revTPSS predicts that NiPt3Fe2 [P2/m, no. 10] has an electronic density of states near the Fermi level (within about 0.2 eV) of 0.889 states/eV per atom, a spin polarisation in the vicinity of the Fermi level of -56.04 % and a maximum atom-resolved spin moment of 3.072 μ_B.

WC predicts that A15 vanadium-gallium has an electronic density of states near the Fermi level (within about 0.2 eV) of 1.671 states/eV per atom, a spin polarisation in the vicinity of the Fermi level of -5.89 % and a maximum atom-resolved spin moment of 0.292 μ_B.

LDA predicts that GeZrCSn [P3m1, no. 156] has an electronic density of states near the Fermi level (within about 0.2 eV) of 0.651 states/eV per atom.

PBE gives WSnSe4 [P-6m2] (-2.4% biaxial strain in the (0001) plane) an electronic density of states near the Fermi level (within about 0.2 eV) of 0.430 states/eV per atom.